Calculated properties

Ba$_{2}$Pt$_{6}$GaAs in R$\bar{3}$m, Ba$_\text{i}^{0}$ defect, 30-site supercell
functional: HSE
electronic density of states near the Fermi level (within about 0.4 eV): 0.248 states/eV per atom

NbMo$_{3}$As$_{6}$ in Cm, V$_\text{Mo}^{0}$ defect (next to 6 As, 3 Mo and 2 Nb), 30-site supercell
functional: GGA-PBEsol
electronic density of states near the Fermi level (within about 0.4 eV): 0.431 states/eV per atom

perovskite SrFeO$_{3}$
functional: HSE
remark: doubtful
electronic density of states near the Fermi level (within about 0.4 eV): 0.073 states/eV per atom
spin polarization near E$_{F}$: 99.33 %

YGa$_{4}$Al in Pmma
functional: DFT-LDA
electronic density of states near the Fermi level (within about 0.4 eV): 0.357 states/eV per atom

MgRu$_{2}$Ge$_{2}$ in P4/mbm, Au$_\text{Ru}$ defect, 1 out of 12
functional: r2SCAN+rVV10
electronic density of states near the Fermi level (within about 0.4 eV): 0.336 states/eV per atom

Co2AlSi2 in P-3m1, In substituting for Si, 1 in 18
functional: r²SCAN
electronic density of states near the Fermi level (within about 0.4 eV): 0.366 states/eV per atom

Si$_{2}$CSn in P2/m
functional: HSE
electronic density of states near the Fermi level (within about 0.4 eV): 0.033 states/eV per atom

Ti$_{6}$MoCo$_{5}$ in Immm
functional: r²SCAN
electronic density of states near the Fermi level (within about 0.4 eV): 0.560 states/eV per atom
spin polarization near E$_{F}$: 53.21 %
max. atomic spin moment m$_{s}$: 1.337 Bohr magnetons

SnSi6C2Ge5 in P1
functional: HSE
electronic density of states near the Fermi level (within about 0.4 eV): 0.070 states/eV per atom

Ca$_{2}$FeWO$_{6}$ in R3
functional: GGA-PBEsol
electronic density of states near the Fermi level (within about 0.4 eV): 0.287 states/eV per atom
spin polarization near E$_{F}$: -99.36 %
max. atomic spin moment m$_{s}$: 3.511 Bohr magnetons

Ga3Al3N5As in P3m1
functional: HSE
electronic density of states near the Fermi level (within about 0.4 eV): 0.082 states/eV per atom

Sr$_{2}$Pd$_{3}$P$_{3}$ in Immm, Ca$_\text{Sr}$ defect (next to 6 P and 8 Pd), 25% Ca-doped
functional: optPBE-vdW
electronic density of states near the Fermi level (within about 0.4 eV): 0.380 states/eV per atom

Co2AuS4 in I41/amd, Cu substituting for Co, 1 in 8
functional: GGA-PBEsol
electronic density of states near the Fermi level (within about 0.4 eV): 0.493 states/eV per atom

Sc$_{2}$Ru$_{3}$In in Cmmm, In$_\text{Sc}^{0}$ defect, 24-site supercell
functional: vdW-DF-cx
electronic density of states near the Fermi level (within about 0.4 eV): 0.979 states/eV per atom

LaCdIn$_{2}$Al$_{4}$ in P4/mmm
functional: r²SCAN
electronic density of states near the Fermi level (within about 0.4 eV): 0.349 states/eV per atom

VW$_{8}$Mo$_{4}$ in R$\bar{3}$m
functional: GGA-PBEsol
electronic density of states near the Fermi level (within about 0.4 eV): 0.496 states/eV per atom